At the r²SCAN on r²SCAN+rVV10 geometries level, a Cl atom (bonded to W) of intact adsorbed WOCl4 on pristine CoSi$_2$(111) terminated by a complete Si–Co–Si triple layer (surface coverage 0.91 nm⁻²) (remark: partly dissociated, with a bond stretched by over 18%; at best metastable, as a reacted form is lower) shows a Bader charge of Cl (ground state) of -0.50 e.
At the r²SCAN on r²SCAN+rVV10 geometries level, a Cl atom (in ClH2Si; bonded to Si) of reacted SiH2Cl2 (split into ClFH2Si (with F from the slab, with no bond to the surface) and Cl (on Zn)) on fluorinated wurtzite ZnO(10$\bar{1}$0) (F coverage 11.9 nm⁻²) (surface coverage 0.75 nm⁻²) (remark: the surface is metastable, as it has a lower form; other products may be lower) shows a Bader charge of Cl (ground state) of -0.74 e, a Bader charge of Cl (with the core hole, counting its charge) of 0.06 e and an adsorbate's gain of Bader electrons with the core hole (which overstates the charge transfer) of 0.11.
According to r²SCAN on r²SCAN+rVV10 geometries, a Cl atom (in Cl5Si2; bonded to Si; Cl-Si 2.08 Å) of reacted Si2Cl6 (split into Cl5Si2 (on Cu) and Cl (on Cu)) on bare Cu(100) (coverage 0.99 per nm²) (remark: other products may be lower) has a Bader charge of Cl (ground state) of -0.74 e, a Bader charge of Cl (with the core hole, counting its charge) of -0.08 e and an adsorbate's gain of Bader electrons with the core hole (which overstates the charge transfer) of 0.54.